Computed values

- gas-phase ligand exchange Rh(C2H4)2(acac) + SiH3N(CH3)2 → Rh(N(CH3)2)(C2H4)2 + SiH3OC(CH3)(CHC(CH3)(O)), acac: acetylacetonate: ωB97X-D3(BJ) internuclear separation of the reacting Rh–O bond in the first reactant 2.05 Å, Rh–O Mayer bond order in the first reactant (reacting bond) 0.72, Hirshfeld charge q_Rh in reactant 1 0.36 e, Si–N bond length (reacting bond, second reactant) 1.72 Å, second-reactant Mayer bond order for the Si–N bond that undergoes reaction 1.11, Hirshfeld partial charge on the Si atom of the second reactant 0.34 e